compound, space group, case, method, result
ZrTlRbSe3, P21/m, -, r²SCAN+rVV10, modulus of rigidity 16 GPa; elastic modulus 40 GPa
SnAuHgCuTe4, I-4, -, HSE06 with spin-orbit coupling, "E_g (HSE06+SOC) 0.00 eV; signed inversion gap at the HSE06 level (positive if normal, negative if inverted) -0.29 eV"
Nb48Si15P, P1, -, r2SCAN, density ρ 7.51 g/cm3; signed distance to the hull of all other phases (positive above) 8 meV per atom; cohesive energy 6.47 eV per atom; total density of states (TDOS) at E_F 0.60 per eV per atom
BaSb2O6, P-31m, -, r2SCAN, E_form of the lowest-energy stoichiometric antisite pair 9.87 eV
Ag2BaTe2, Pnma, -, DD-RSH-CAM with spin-orbit coupling, calculated band gap 1.56 eV
Mo3Re2C, P4132, -, r2SCAN, modulus of rigidity 47 GPa; elastic modulus 136 GPa
Ga2Si2O7, P21/c, -, r²SCAN+rVV10, effective mass of electrons 0.41 m₀
(0001)-oriented Ni8LaSrB2 surface, P6/mmm, spin-unpolarized, LDA, E_surf 2.08 J/m2
Na2SnSe3, P21/c, -, HSE06, calculated minimum direct band gap 2.30 eV
MnHfSi2, P1, spin-unpolarized, r2SCAN, cell volume per atom 14.0 Å3/atom
Zr2La2O7 pyrochlore, -, -, "G₀W₀@r²SCAN, before the exciton", one-shot GW bandgap before subtracting the exciton binding energy 6.02 eV
V2O5As, C2/m, -, r2SCAN, density ρ 4.45 g/cm3; signed distance to the hull of all other phases (positive above) 216 meV per atom; cohesive energy 5.33 eV per atom; total density of states (TDOS) at E_F 0.30 per eV per atom